DFT results

DFT-HSE06 predicts that Na3CeY2O6 (C2/m) has a sizes of the largest moments within atomic spheres (Ce) of 0.93 μB.